DFT results

1. low-density amorphous structure of InGaZnO4 at 4.75 grams per cubic centimetre, O atom (bonded to 2 In and 1 Zn; 3.28 Å from the defect) at an O vacancy (charge 0; the missing O was bonded to 2 In and 1 Ga; nearest metals Ga at 1.4 Å, In at 1.7 Å, In at 2.3 Å, Ga at 3.3 Å and Zn at 3.8 Å): HSE06 on r2SCAN geometries (remark: such values missed their lab check; a learned potential made the glass) ¹⁷O C_Q 5.81 MHz